Calculated properties

1. LaMnGe2 (I41/amd): PBE lattice constant a 4.190 Å, lattice constant c 38.30 Å